AgRuSbO6 (space group C2/c) | DFT-r2SCAN | shear modulus 41.0 GPa | Young's modulus of elasticity 108 GPa | negative ratio of transverse to axial strain 0.32 | crystal density 6.32 g/cm^3 | bulk modulus 81.8 GPa | elastic anisotropy index Aᵁ 2.0
Hf5Rh6Au (space group Immm) | DFT-r2SCAN | shear modulus 54.7 GPa | Young's modulus of elasticity 150 GPa | negative ratio of transverse to axial strain 0.37 | crystal density 14 g/cm^3 | bulk modulus 197 GPa | elastic anisotropy index Aᵁ 0.27
CsMnF4·2H2O (space group C2/c) | r²SCAN+U | shear modulus 9.2 GPa | Young's modulus of elasticity 24.1 GPa | negative ratio of transverse to axial strain 0.31 | crystal density 3.22 g/cm^3 | bulk modulus 20.2 GPa | elastic anisotropy index Aᵁ 0.88 [lab value: density = 3.19 g/cm³ (monoclinic, C2/c, measured density)]
La2SnSe5 (space group Pbam) | r²SCAN+rVV10 | shear modulus 33.1 GPa | Young's modulus of elasticity 85.9 GPa | negative ratio of transverse to axial strain 0.30 | crystal density 6.44 g/cm^3 | bulk modulus 69.6 GPa | elastic anisotropy index Aᵁ 0.36 [lab value: La2SnSe5 (tetragonal): density = 6.23 g/cm³]
KMnTe2 (space group I-4m2) | r²SCAN+rVV10 | shear modulus 8.9 GPa | Young's modulus of elasticity 23.9 GPa | negative ratio of transverse to axial strain 0.35 | crystal density 4.43 g/cm^3 | bulk modulus 25.9 GPa | elastic anisotropy index Aᵁ 2.0
Ti5Zn2Sn (space group I4/mmm) | DFT-r2SCAN | shear modulus 59.6 GPa | Young's modulus of elasticity 152 GPa | negative ratio of transverse to axial strain 0.28 | crystal density 6.04 g/cm^3 | bulk modulus 115 GPa | elastic anisotropy index Aᵁ 1.8
Sc4GaAsSe2 (space group P2/m) | DFT-r2SCAN | shear modulus 49.7 GPa | Young's modulus of elasticity 124 GPa | negative ratio of transverse to axial strain 0.24 | crystal density 4.83 g/cm^3 | bulk modulus 80.6 GPa | elastic anisotropy index Aᵁ 0.65
Pd5SnSe (space group P4/mmm) | DFT-r2SCAN | shear modulus 29.1 GPa | Young's modulus of elasticity 81.7 GPa | negative ratio of transverse to axial strain 0.40 | crystal density 10.4 g/cm^3 | bulk modulus 141 GPa | elastic anisotropy index Aᵁ 1.2
La2PtZn (space group P2_1/m) | DFT-r2SCAN | shear modulus 13.1 GPa | Young's modulus of elasticity 36.6 GPa | negative ratio of transverse to axial strain 0.40 | crystal density 8.47 g/cm^3 | bulk modulus 59.1 GPa | elastic anisotropy index Aᵁ 2.7
C28H32N2Si2 (space group P-1) | r²SCAN+rVV10 | shear modulus 4.6 GPa | Young's modulus of elasticity 12.0 GPa | negative ratio of transverse to axial strain 0.32 | crystal density 1.21 g/cm^3 | bulk modulus 9.5 GPa | elastic anisotropy index Aᵁ 5.8
Hf2Zn2Sn (space group Cmmm) | DFT-r2SCAN | shear modulus 66.0 GPa | Young's modulus of elasticity 167 GPa | negative ratio of transverse to axial strain 0.27 | crystal density 11 g/cm^3 | bulk modulus 120 GPa | elastic anisotropy index Aᵁ 0.38
Th(SeO3)2 (space group P2_1/c) | DFT-r2SCAN | shear modulus 24.6 GPa | Young's modulus of elasticity 61.8 GPa | negative ratio of transverse to axial strain 0.26 | crystal density 5.77 g/cm^3 | bulk modulus 36.1 GPa | elastic anisotropy index Aᵁ 1.8
Ag3VTe4 (space group P-43m) | r²SCAN+rVV10 | shear modulus 8.2 GPa | Young's modulus of elasticity 21.9 GPa | negative ratio of transverse to axial strain 0.33 | crystal density 5.83 g/cm^3 | bulk modulus 21.9 GPa | elastic anisotropy index Aᵁ 0.56
BaMgZn2Al2 (space group P-3m1) | DFT-r2SCAN | shear modulus 28.2 GPa | Young's modulus of elasticity 71.3 GPa | negative ratio of transverse to axial strain 0.26 | crystal density 4.19 g/cm^3 | bulk modulus 49.7 GPa | elastic anisotropy index Aᵁ 0.57
FeTi6S12 (space group C2/m) | DFT-r2SCAN | shear modulus 40.2 GPa | Young's modulus of elasticity 96.5 GPa | negative ratio of transverse to axial strain 0.20 | crystal density 3.43 g/cm^3 | bulk modulus 49.6 GPa | elastic anisotropy index Aᵁ 1.1
TiMnAs (space group Pnma) | DFT-r2SCAN | shear modulus 82.9 GPa | Young's modulus of elasticity 200 GPa | negative ratio of transverse to axial strain 0.21 | crystal density 6.74 g/cm^3 | bulk modulus 114 GPa | elastic anisotropy index Aᵁ 0.32
Mg3TiPd12 (space group P4/mmm) | DFT-r2SCAN | shear modulus 47.5 GPa | Young's modulus of elasticity 129 GPa | negative ratio of transverse to axial strain 0.36 | crystal density 9.61 g/cm^3 | bulk modulus 152 GPa | elastic anisotropy index Aᵁ 2.0
BaSr2Pt (space group Cc) | DFT-r2SCAN | shear modulus 10.4 GPa | Young's modulus of elasticity 26.1 GPa | negative ratio of transverse to axial strain 0.26 | crystal density 4.67 g/cm^3 | bulk modulus 17.7 GPa | elastic anisotropy index Aᵁ 0.40
TmRh2Si2 (space group I4/mmm) | DFT-r2SCAN | shear modulus 95.3 GPa | Young's modulus of elasticity 241 GPa | negative ratio of transverse to axial strain 0.27 | crystal density 8.99 g/cm^3 | bulk modulus 172 GPa | elastic anisotropy index Aᵁ 0.24
aluminate sodalite Sr4Al6O12S | DFT-r2SCAN | shear modulus 32.7 GPa | Young's modulus of elasticity 87.3 GPa | negative ratio of transverse to axial strain 0.34 | crystal density 3.07 g/cm^3 | bulk modulus 89.0 GPa | elastic anisotropy index Aᵁ 0.22
Ca8Cr3N8 (space group C2/m) | DFT-r2SCAN | shear modulus 45.5 GPa | Young's modulus of elasticity 115 GPa | negative ratio of transverse to axial strain 0.26 | crystal density 3.19 g/cm^3 | bulk modulus 80.0 GPa | elastic anisotropy index Aᵁ 0.15
MgPd4Au4 (space group I4/mmm) | DFT-r2SCAN | shear modulus 47.2 GPa | Young's modulus of elasticity 129 GPa | negative ratio of transverse to axial strain 0.36 | crystal density 14.2 g/cm^3 | bulk modulus 156 GPa | elastic anisotropy index Aᵁ 0.66
CrPd14Sn (space group P4/mmm) | DFT-r2SCAN | shear modulus 47.2 GPa | Young's modulus of elasticity 130 GPa | negative ratio of transverse to axial strain 0.38 | crystal density 11.4 g/cm^3 | bulk modulus 176 GPa | elastic anisotropy index Aᵁ 1.7
W2Mn3Si (space group P6_3/mmc) | DFT-r2SCAN | shear modulus 158 GPa | Young's modulus of elasticity 391 GPa | negative ratio of transverse to axial strain 0.24 | crystal density 12.2 g/cm^3 | bulk modulus 253 GPa | elastic anisotropy index Aᵁ 0.10